DFT results

r2SCAN+rVV10 run on otherwise bare Si0.75Ge0.25(001)-2×1 surface, biaxially strained by −1.0% to match the in-plane lattice of Si, reaction Cl* + H* → HCl(g) (recombinative desorption) at the two atoms of one dimer (Si-Cl and Ge-H), 2.36 nm² cell (remark: one random arrangement of the alloy) finished: zero-point correction to the reaction energy (to the separated products) = -0.07 eV
r2SCAN+rVV10 run on glassy InGaZnO4, reaction In-O + H2O → In-OH + H-O of one molecule with one In-O bond, at one 2.19 Å bond picked as typical, with the attacked In bonded to 6 O, and the leaving O to 4 In at angles of 108°, 112° and 139° to the bond (remark: a learned potential made the glass; other bonds change too; the attacked bond doesn't fully break) finished: zero-point correction to the reaction energy (from the free gas and the empty glass) = 0.15 eV
r2SCAN+rVV10 run on otherwise H-covered Si(001)-2×1 with rebonded SB steps, reaction AsH2* + H* → AsH* + H2(g) (elimination from an adsorbed fragment; the group's H leaves with the other site's H) at two neighbouring rebonded atoms at a step's foot (Si-AsH2 and Si-H), 4.73 nm² cell (remark: its electronic state is in doubt; the path's product lies well above the lowest) finished: zero-point correction to the reaction energy (to the separated products) = -0.18 eV
r2SCAN+rVV10 run on β-Si3N4(0001), surface coverage 6.0 NH2 nm⁻² and 6.0 NH nm⁻², reaction N-SiH3* + H → N-SiH2* + H2 (hydrogen abstraction by a radical; following N-H* + SiH3(NiPr2) → N-SiH3* + HNiPr2; the grafted Si is bonded to one NH of the surface), 1.50 nm² cell finished: zero-point correction to the reaction energy (from the separated reactants to the separated products) = 0.01 eV
r2SCAN+rVV10 run on fluorinated β-Ga2O3 (010) surface with an F coverage of 11.6 nm⁻², ligand transfer F* + HCOOH → HCOO* + HF, which hands HCOO to a top Ga atom (originally bonded to 3 F and 2 O), 1.37 nm² cell (remark: the product has a lower form; the surface is metastable, as it has a lower form) finished: zero-point correction to the reaction energy (from the separated reactants to the separated products) = -0.04 eV
r2SCAN+rVV10 run on hydrogenated amorphous silicon, with 10% H (modelled as H12Si108), reaction Si-Si + NH3 → Si-NH2 + H-Si of one molecule with one Si-Si bond, at one 2.45 Å bond picked for a low product, with the attacked Si bonded to 1 H and 3 Si, and the leaving Si to 4 Si at angles of 109°, 119° and 122° to the bond (remark: a learned potential made the glass; some cells of the glass have a lower form; the energy may include a settling of the glass) finished: zero-point correction to the reaction energy (from the free gas and the empty glass) = -0.02 eV
r2SCAN+rVV10 run on otherwise H-saturated Si(001)(2×1), reaction GaCl3(g) → GaCl2* + Cl* (dissociative adsorption; GaCl2 goes to the Ge atom and Cl to the Si atom) at neighbouring atoms of two dimers in one row (bare Si and bare Ge), 2.36 nm² cell finished: zero-point correction to the reaction energy (from the separated reactants to the product) = 0.03 eV
r2SCAN+rVV10 run on amorphous HfO2 with 6.7 F/nm², ligand transfer F* + Hacac → acac* + HF, which hands acac to a top Hf atom (originally bonded to 5 F and 1 O), 1.19 nm² cell (remark: one patch of a glass that a learned potential made; the product has a lower form; the surface is metastable, as it has a lower form) finished: zero-point correction to the reaction energy (from the separated reactants to the separated products) = -0.12 eV